First-principles data

With rev-vdW-DF2, we obtain for Al(CH3)3Cl_ads on molybdenum (111) (remark: this method missed its lab check; some starts fell apart, so it may be short-lived) a formation energy relative to Al(s), CH4(g), HCl(g) and H2(g) of -1.62 eV. With r²SCAN, we obtain for the H–H complex (H_i–H_i) in zircon-type HfSiO4 (charge -2, atom: Si with 2 H at 1.57 Å and 4 O at 1.73 to 1.76 Å, 1.6 Å from the defect) a ground-state q_Bader(Si) of 3.12 e and a Δq_Bader(Si) relative to the pristine bulk of -0.07 e. With r²SCAN+rVV10//rev-vdW-DF2, we obtain for the CH(SiCl2)CHCHCHCH ring adsorbed on the silicon-terminated (10-11) face of hexagonal MoSi2 (remark: the same calculation in rev-vdW-DF2 missed its lab check; some starts fell apart, so it may be short-lived) a formation energy ΔEf with respect to gaseous HCl, SiH4, CH4 and H2 of 2.91 eV. With rev-vdW-DF2//r²SCAN+rVV10, we obtain for the reaction Ru* + 3 HCOOH(g) → Ru(HCOO)3(g) + 1.5 H2(g) at the added Ru atom (originally bonded to 3 Ru) on (0001) surface of ruthenium with one adatom (1.57 nm^2 surface supercell) (remark: not checked against measurements; its electronic state is in doubt) a total reaction energy per atom removed of 0.89 eV. Calculations on the aqueous reaction H3PO4 + [BF(OH)2(OSiH3)]⁻ → [P(O)(OH)2(OBF(OH)2)]⁻ + SiH3(OH) (undissociated solutes at 1 mol L⁻¹ in pure water, no explicit solvent molecules) with ωB97M-V/SMD//B3LYP-D4 (remark: checked against only a few measurements) yield a Gibbs free energy of reaction at 25 °C of -32.7 kJ mol⁻¹ and an electronic energy change of the reaction of -43.2 kJ mol⁻¹. Calculations on the antipolar Pbca phase of ZrO2 with 6.25% Ge substitution on the cation sublattice (coherent with the (001) plane of the polar phase at +2% biaxial strain, in its own most stable orientation, one SQS supercell (Zr30Ge2O64)) with LDA (remark: not checked against measurements) yield a computed band-gap energy (counting any defect levels) of 3.03 eV. With rev-vdW-DF2, we obtain for SiCl2OCH(CH3)2 on Si-terminated C54-TiSi2(111) a closest O(ads)–Si(surf) contact of 1.88 Å, a closest Si(ads)–Ti(surf) contact of 2.54 Å, a shortest bond between an Si atom of the adsorbate and an Si atom of the surface of 2.76 Å, a C–C bond length in the adsorbate of 1.51 Å, a C-O bond length of the adsorbed species of 1.49 Å and an O-Si bond length of the adsorbed species of 1.78 Å. Calculations on an O atom (bonded to 2 In, 1 Ga and 1 Zn; 2.74 Å from the defect) at an O vacancy holding one H (charge -1; as H on metal; the missing O was bonded to 2 Ga and 1 Zn; nearest metals Ga at 1.9 Å, Zn at 2.1 Å, Ga at 2.7 Å, Ga at 3.1 Å and Zn at 3.4 Å) in amorphous InGaZnO4 with HSE06 on r²SCAN geometries (remark: such values missed their lab check; a learned potential made the glass; it may ionize in a larger cell; metals trap two of the electrons, and in HSE06 such forms are almost never as stable as charge +1) yield a ¹⁷O quadrupolar coupling constant C_Q of -2.55 MHz. Calculations on an unsupported ultrathin film of alpha-phase Al2O3 (corundum, R-3c) consisting of 6 cation layers parallel to (11-20) (hkl in the 4.8 × 4.8 × 13.0 Å cell setting, 2 NH3/36 Å² adsorbed on each face) with r²SCAN+rVV10 (remark: the same calculation in HSE06 missed its lab check; sensitive to the arrangement of H; the k-mesh can miss a band edge) yield an IP (bulk VBM, average of both sides) of 5.52 eV. Calculations on wurtzite-structure AlN with an overall cation-site Y fraction of 16.7% and the dopants filling adjacent cation layers along c in turn (zero stress, Al40Y8N48 supercell, homogeneous polarization switching via the layered hexagonal phase) with LDA (remark: not checked against measurements) yield a transition-state energy for polarization switching, relative to the initial polar state of 196.7 meV per formula unit and an energy of the switched state referenced to the as-built state, dopants staying on the same sites of -0.1 meV per formula unit. With CCSD(T)//ωB97X-D3(BJ), we obtain for C2H3 → CH2C + H (gas phase) (parent molecule: vinyl radical) (remark: not checked against measurements) a 0 K bond dissociation energy of 3.34 eV. With r²SCAN, we obtain for an O atom (bonded to 1 Ga and 3 Zn; 3.09 Å from the defect) at an O vacancy (charge 0; the missing O was bonded to 1 Ga and 3 Zn; nearest metals Zn at 1.5 Å, Ga at 1.7 Å, Zn at 1.8 Å, Zn at 2.5 Å and Ga at 3.3 Å) in amorphous Ga-Zn oxide (Ga:Zn = 1:1) (remark: such values missed their lab check; a learned potential made the glass) a ¹⁷O quadrupolar coupling constant C_Q of -2.43 MHz and an electric field gradient asymmetry parameter of 0.82. Calculations on the La_Si substitution in the Ru(0001)/amorphous SiO2/Ru(0001) sandwich containing 1.1 extra O per nm² (site in the amorphous SiO2 film with 4 O bonds, 8.6 Å from the electrode's outermost plane at interface 1, 10.5×10¹³ cm⁻²) with HSE06 (remark: one site in one model; includes a false magnetism of the electrode) yield a charge state adopted at the electrode's Fermi energy of -1 e, a defect-induced gain in Bader electrons of the electrode of -0.57, a shortest interatomic distance from the La atom to a bonded neighbor, O of 2.22 Å and a net atomic charge of La from Bader analysis of 2.25 e. With HSE06, we obtain for an interstitial Ir atom in beta-Si3N4 (spin state with total moment 2 μB for defect charge +1 and 1 μB for defect charge 0) a donor level (+1/0) above Ev of 3.12 eV and a donor level (+1/0) below Ec of 2.65 eV. With DD-PBE0, we obtain for N_O in amorphous In-Ga oxide (In:Ga = 1:1) (O site originally coordinated by two Ga at 1.88 and 1.90 Å and one In at 2.18 Å) (remark: a learned potential made the glass; not checked against measurements, and a related check on crystals missed; one site in one model; may include the glass's own relaxation) a transition level (+1/-1) below Ec of 1.02 eV and a transition level (+1/-1) above Ev of 2.50 eV. Calculations on the overall reaction TaF5(g) + (13/2) SiH3Cl(g) = TaSi2(s) + (5/4) SiF4(g) + (13/4) SiH2Cl2(g) + (13/2) H2(g) with rev-vdW-DF2 (remark: this method missed its lab check, putting depositions too far uphill) yield an electronic energy of reaction of -3.17 eV, a Gibbs free energy of reaction at 200 °C and 1 bar partial pressure of each gas of -4.69 eV, a Gibbs free energy of reaction at 300 °C and 1 bar partial pressure of each gas of -4.98 eV and a Gibbs free energy of reaction at 400 °C and 1 bar partial pressure of each gas of -5.27 eV. Calculations on the reaction NH2* + BuSH → SBu* + NH3 (BuSH = butanethiol) on aminated m-HfO2(001) with 3.8 bridging NH2/nm² and 3.8 bridging OH/nm² (A = 1.06 nm², P = 10 Pa) with transition-state theory on HSE06-D3(BJ)//r²SCAN+rVV10 (remark: r2SCAN+rVV10 missed its lab check on sticking probabilities; the slab has a lower form) yield an Arrhenius activation energy at 250 °C, relative to the adsorbed state of 0.44 eV, a log10 of the surface reaction rate constant relative to the adsorbed state, k in s⁻¹, T = 250 °C of 8.3, a log10 of the reverse rate constant in s⁻¹ at 250 °C of 10.6 and a log10 γ (γ = reaction probability per collision) at 250 °C of -1.4. Calculations on the reaction [C2H3O2]* + Hf(NO3)4 → NO3* + [C2H3O2]Hf(NO3)3 at a full inhibitor layer of acetic acid (bound by AcOH + OH* → C2H3O2* + H2O; 3.4 per nm²) on amorphous SiO2 with 4.1 OH per 100 Å² of surface (simulation cell cross-section 1.45 nm²) with ωB97M-V//r²SCAN+rVV10 (remark: not checked against measurements; an unconfirmed saddle; one patch of a glass that a learned potential made; the slab has a lower form) yield a transition-state energy referenced to the reactants at infinite separation of 0.27 eV and an activation barrier from the adsorbed state of 1.81 eV. Calculations on the fourth transition state in the aqueous cleavage of the Si-O bond of Si(OH)2F-OSiH3 (a cluster model of SiO2) by acid hydrolysis with H3O⁺ (6 further explicit waters, etchant at 1 mol/L, associative path; at this point: Si-O breaks) with B3LYP-D4/C-PCM yield a length of the Si–O bond to the leaving group of 2.263 Å and an abs(ν_imag) of 141 cm-1. With DD-r²SCAN, we obtain for a W-on-Al substitution in AlN (ground-state configuration in each charge state) (remark: not checked against measurements) a relaxation volume of the defect with charge +3, electron chemical potential at the VBM of 6.9 Å^3, a relaxation volume in charge state +3 with the Fermi level at the conduction band minimum of 28.0 Å^3, a rate of change of the formation energy with equibiaxial tensile strain in (001), charge +3, Fermi level at the top of the valence band of 106 meV/% and a formation energy change per unit tensile strain under [100] uniaxial stress, q = +3, EF at the valence band maximum of 38 meV/%. Calculations on polar orthorhombic (Pca21) ZrO2 with Ba on 3.12% of the cation sites and compensating vacancies on 1.56% of the O sites ((001) film at -1% biaxial strain, one quasi-random Zr31BaO63 cell) with LDA (remark: not checked against measurements) yield a direction-averaged clamped-strain static permittivity of 24.1, an out-of-plane static dielectric constant at fixed strain of 26.5, a direction-averaged optical permittivity of 5.47, a static dielectric tensor component ε11 at fixed strain, with 1 along the long axis a of 20.9, an ε22(0), electronic plus ionic, at fixed strain of 25.0 and a polar-axis (c) static dielectric constant, strain-clamped of 26.5. Calculations on a free-standing 0.74 nm thick (111) film of cubic NiAl [#221] (9-atomic-layer slab with two Al-terminated surfaces) with RPBE on rescaled r²SCAN geometries yield an electronic density of states at the Fermi energy, N(EF) of 0.602 states/(eV atom). Calculations on Cu3Au-type Zr3In (geometry optimized at the r²SCAN level) with HSE06 + Boltzmann transport with a constant mean free path (remark: not checked against measurements) yield a transverse ordinary magnetoresistance Δρ/ρ0 (three-axis mean, B × mean free path = 100 T·nm) of 1.6 %, a transverse ordinary magnetoresistance Δρ/ρ0 (three-axis mean, B × mean free path = 1000 T·nm) of 34 %, a three-axis-averaged longitudinal orbital magnetoresistance at Bλ = 100 T·nm of 0.73 % and a three-axis-averaged longitudinal orbital magnetoresistance at Bλ = 1000 T·nm of 13 %. With r²SCAN, we obtain for an interstitial F atom in zinc-blende SiC a nearest-neighbour F–C distance, charge state +1 of 1.51 Å.